1. Sb2S3, two-dimensional structure: PET-OMAD-S (machine-learned potential) mean in-plane stiffness (2D Young's modulus) 50.97 N/m